DFT results

1. CaZn2As2 (space group P-3m1): HSE06 with spin-orbit coupling where it matters, averaged at 300 K, over all directions direction-averaged hole mass from HSE06 0.33 m_0